Simulation summary

- BaCuCrS3 (P2_1/m): SevenNet-0 (machine-learned potential) mean atomic volume 20.7 Å3/atom
- Pb6S2SeTe3 (C2/m): DFT (PBEsol) mean atomic volume 29.8 Å3/atom
- Rb2PdH2 (I4/mmm): DFT (r2SCAN) mean atomic volume 23.7 Å3/atom
- Ga3N2P (Cmc21): DFT (r2SCAN) mean atomic volume 13.9 Å3/atom
- TaSiC2 (Cm): DFT (r2SCAN) mean atomic volume 11.7 Å3/atom
- Zr4PtCu (P4/mmm): MACE-MPA-0 (machine-learned potential) mean atomic volume 19.8 Å3/atom
- HfTiSnSe6 (Cm): rev-vdW-DF2 mean atomic volume 24.6 Å3/atom
- Mn3Pt (Pm-3m): DFT (r2SCAN) (remark: doubtful) mean atomic volume 15.2 Å3/atom
- Pb4SeTeS2 (Cmmm): AM05 mean atomic volume 28.6 Å3/atom
- NaMoIn2F6 (P4/mmm): DFT (r2SCAN) mean atomic volume 15.9 Å3/atom
- CuC4N3 (Ima2): r²SCAN+D3(BJ) (remark: doubtful: it relaxed to a cell whose proportions differ from the given one's by over 8%) mean atomic volume 13.5 Å3/atom
- CaSc2Pt3 (P4/mmm): PET-MAD-S 1.6 (machine-learned potential) mean atomic volume 18.9 Å3/atom
- WRu2Pt (Cmcm): hybrid DFT (HSE06) mean atomic volume 14.1 Å3/atom
- Al2MnWO8 (Cmmm): PET-OMat-S (machine-learned potential) mean atomic volume 10.0 Å3/atom
- TiAl8 (I4/mmm): DFT (r2SCAN) mean atomic volume 15.9 Å3/atom
- Sc4TeSe5 (C2): DFT (PBEsol) mean atomic volume 24.4 Å3/atom